First-principles data

compound; space group; method; result
BaMg2Ge2; I4/mmm; DFT (r2SCAN); "average on-site force constant of Ba 59 N/m; average on-site force constant of Mg 71 N/m; average on-site force constant of Ge 82 N/m"
SnW2O8; P2/c; DFT (r2SCAN); "average on-site force constant of Sn 370 N/m; average on-site force constant of W 811 N/m; average on-site force constant of O 282 N/m"
D019 Mg3Sn; -; DFT (r2SCAN); "average on-site force constant of Mg 50 N/m; average on-site force constant of Sn 55 N/m"
Ta2Sb2S7; Imm2; r²SCAN+rVV10; "average on-site force constant of Ta 266 N/m; average on-site force constant of Sb 132 N/m; average on-site force constant of S 154 N/m"
Ba3SrMg2Si4O14; Cm; DFT (r2SCAN); "average on-site force constant of Ba 114 N/m; average on-site force constant of Sr 105 N/m; average on-site force constant of Mg 210 N/m; average on-site force constant of Si 736 N/m; average on-site force constant of O 283 N/m"
monoclinic Li2MnO3; -; r²SCAN+U; "average on-site force constant of Li 62 N/m; average on-site force constant of Mn 491 N/m; average on-site force constant of O 225 N/m"
alpha-tin monosulfide; Pnma; r²SCAN+rVV10; "average on-site force constant of Sn 84 N/m; average on-site force constant of S 85 N/m"
CmHBr2; P6_3/mmc; r²SCAN+rVV10; "mean on-site force constant Φ (Cm) 170 N/m; average on-site force constant of H 64 N/m; average on-site force constant of Br 72 N/m"